DFT results

Cd5SSe4 (R3m), (11-20) surface, 6.5 Å film by SevenNet-l3i5 (machine-learned potential) => surface energy σ 0.31 J m-2